At the DFT-LDA level, La2CoGa8 [P4/mmm] shows an electronic DOS in a window of about ±0.4 eV centered on the Fermi energy of 0.423 states/eV per atom.

According to DFT (PBEsol), Ag$_{3}$Ba$_{2}$YO$_{6}$ [P4/mmm] (at 8 GPa) has an electronic DOS in a window of about ±0.4 eV centered on the Fermi energy of 0.101 states/eV per atom.